Calculated properties

Crystal; Symmetry; System; Theory; Remark; Formation energy [eV]
Ba4Ga3Ge; No. 25; neutral V_Ge, 32-atom cell, from the pure elements; SevenNet-0 (machine-learned potential); -; 1.47
V12Al3Sn; No. 47; neutral Vac_V (site 1 of 5), 32-atom cell, from the pure elements; BEEF-vdW; doubtful: it includes the strain energy of another functional's geometry; 2.38
Pd3AuP8; No. 148; neutral V_P (next to 1 Au, 1 P and 2 Pd), 24-atom cell, from the pure elements; HSE06; doubtful: it includes the strain energy of another functional's geometry; 1.54
CdZnSSe; Pmm2; neutral Zn vacancy (site 3 of 3), 24-atom cell, from the pure elements; PBEsol+D3(BJ); -; 3.39
Ba2Ca2PBiO; I4mm; neutral Ca interstitial, 35-atom cell, from the pure elements; AM05; doubtful: it includes the strain energy of another functional's geometry; 2.38
InGa6Sb7; No. 1; neutral V_Sb (site 4 of 4), 28-atom cell, from the pure elements; r2SCAN; -; 2.85
Fe3Sn7; Im-3m; neutral B interstitial, 40-atom cell, Fe-rich; r²SCAN+rVV10; -; 1.40
La2CuZnSi2; P-6m2; neutral La vacancy, 24-atom cell, from the pure elements; MACE-MPA-0 (machine-learned potential); -; 3.62
InAl3As4; No. 24; neutral V_Al (site 1 of 3), 32-atom cell, from the pure elements; PBEsol; -; 3.74
Mg3MnO4; No. 65; neutral V_Mg (site 2 of 2), 32-atom cell, from the pure elements; PBEsol; -; 3.12
MgZn2S2Se; No. 8; neutral V_Mg, 36-atom cell, from the pure elements; r²SCAN+rVV10; -; 5.87
V5MnSi2; No. 115; neutral Vac_V (site 2 of 2), 32-atom cell, from the pure elements; HSE06; doubtful: it includes the strain energy of another functional's geometry; 3.43
Au3Ag2In4; No. 156; neutral Ag_Au (next to 1 Ag and 7 In), 36-atom cell, from the pure elements; PBEsol; -; 0.65
CaInAlS4; No. 63; neutral H_i, 28-atom cell, from the pure elements; TM; doubtful: it includes the strain energy of another functional's geometry; 1.08
HfTiZnGa; No. 119; neutral Zn_Ti, 32-atom cell, from the pure elements; HSE06; doubtful: it includes the strain energy of another functional's geometry; 0.53
FrAg3S2; No. 164; neutral Ag_i, 36-atom cell, from the pure elements; BEEF-vdW; doubtful: it includes the strain energy of another functional's geometry; 1.45